Calculated properties

When VNi4Pt4 (I4/mmm) is calculated with r²SCAN, the volume dependence of the magnetic moment, ∂ln m/∂ln V is 2.47 and the hydrostatic bulk modulus is 241 GPa.